1. polar orthorhombic (Pca21) HfO2 with Y on 6.25% of the cation sites and compensating vacancies on 1.56% of the O sites, lattice-matched to the polar phase's (111) plane under +1% biaxial strain, own minimum-energy orientation, cation disorder from a single Hf30Y2O63 SQS: r²SCAN+rVV10 effective coordination number of Y 6.4, mean bond length of Y 2.263 Å, effective coordination number of Hf 6.6, mean bond length of Hf 2.135 Å, effective coordination number of O 3.4, mean bond length of O 2.139 Å
2. solution-phase reaction [TeO(C2H4NO2)(OH)4]⁻ + C2H5NO2 ⇌ [TeO2(C2H4NO2)2(OH)]⁻ + 2 H2O in water, ligand, in any protonation state: glycinate: ωB97M-V/SMD//B3LYP-D4 with no outer waters (remark: not checked against measurements, and ωB97M-V/SMD's mean absolute error on binding constants is 9.3 log units) log10 of the equilibrium constant at 25 °C -7.0, standard Gibbs energy of reaction at 25 °C 39.9 kJ/mol
3. hafnon (hafnium silicate), Nb at the Si position (Nb_Si): r²SCAN (remark: the spin is unsure) local moment on the Nb atom (charge -1, in its PAW sphere) 1.31 μB, local moment on the Nb atom (charge -4, in its PAW sphere) 0.54 μB
4. (100) germanium substrate, originally bare with buckled dimers in a p(2×2) pattern, that has taken up 9.4 × 10¹⁴ F atoms cm⁻², recoil ejection of GeF from the surface, collective outward surface-normal kick of GeF, 2 Ge-Ge and 2 Ge-F substrate bonds, Ge 1.73 Å below the highest atom, 1.28 nm² cell, 0 K: r²SCAN+rVV10 on r²SCAN geometries (remark: the same calculation in r2SCAN missed its lab check on differences between elements' cohesive energies; may be of another electronic state than r2SCAN's) frozen-atom removal energy (to take neutral GeF far away with every atom frozen) 5.48 eV